DFT results

[rev-vdW-DF2] solid Y(C5Me5)2(C6H8N) (C6H8N has SMILES Cc1ccc(C)[n-]1), molecular crystal, space group P21/c, 4 formula units per primitive cell: mean Y-N bond length = 2.293 Å, mean Y-C bond length = 2.660 Å, shortest intermolecular C-H contact = 2.52 Å, shortest intermolecular H-H contact = 2.15 Å, shortest intermolecular C-C contact = 3.42 Å